Simulation summary

Calculations on gaseous ZrMeCl3⁺ (doublet, cation of: trichloro(methyl)zirconium) with ωB97X-D3(BJ) yield a R_Zr–C of 2.513 Å, a distance from central Zr to ligand Cl of 2.267 Å, a bond angle ∠(C–Zr–Cl) of 105 deg and a θ(Cl–Zr–Cl) of 114 deg.

With ωB97X-D3(BJ), we obtain for gaseous ZrEtCl2⁺ (singlet, cation of: dichloro(ethyl)zirconium) a distance from central Zr to ligand C of 2.119 Å, a distance from central Zr to ligand Cl of 2.276 Å, a bond angle ∠(C–Zr–Cl) of 109 deg and a θ(Cl–Zr–Cl) of 119 deg.

With PBE0-D3(BJ), we obtain for gaseous Zr(CH2tBu)Cl3 a Zr-C bond length (central atom to ligand) of 2.176 Å, a Zr-Cl bond length (central atom to ligand) of 2.334 Å, an intrinsic atomic orbital partial charge on the central zirconium of 1.31 e and a net atomic charge of the central zirconium atom by Bader partitioning of 2.31 e.

Calculations on gaseous ZrPh(OMe)3 with PBE0-D3(BJ) yield a Zr-C bond length (central atom to ligand) of 2.247 Å, a Zr-O bond length (central atom to ligand) of 1.918 Å, an intrinsic atomic orbital partial charge on the central zirconium of 1.54 e and a net atomic charge of the central zirconium atom by Bader partitioning of 2.54 e.

With ωB97X-D3(BJ), we obtain for gaseous Zr(tBu)Cl3 (name: (tert-butyl)trichlorozirconium) a distance from central Zr to ligand C of 2.160 Å, a distance from central Zr to ligand Cl of 2.337 Å, a bond angle ∠(C–Zr–Cl) of 106 deg and a θ(Cl–Zr–Cl) of 113 deg.

With PBE0-D3(BJ), we obtain for gaseous Zr(nPr)Cl3 a Zr-C bond length (central atom to ligand) of 2.159 Å, a shortest Zr-Cl distance, centre to ligand of 2.332 Å, a d_max(Zr-Cl), center to ligand of 2.344 Å, an intrinsic atomic orbital partial charge on the central zirconium of 1.28 e and a net atomic charge of the central zirconium atom by Bader partitioning of 2.29 e.

Calculations on gaseous Zr(vinyl)Cl3⁺ (doublet, cation of: trichloro(vinyl)zirconium) with ωB97X-D3(BJ) yield a distance from central Zr to ligand C of 2.381 Å, a distance from central Zr to ligand Cl of 2.276 Å, a minimum C-Zr-Cl angle of 103 deg, a ∠(C–Zr–Cl)_max of 105 deg, a min ∠Cl-Zr-Cl of 114 deg and a θ_max(Cl–Zr–Cl) of 115 deg.

With ωB97X-D3(BJ), we obtain for gaseous ZrMeF2 (name: difluoro(methyl)zirconium) a R_Zr–C of 2.215 Å, a distance from central Zr to ligand F of 1.916 Å, a bond angle ∠(C–Zr–F) of 116 deg and a θ(F–Zr–F) of 124 deg.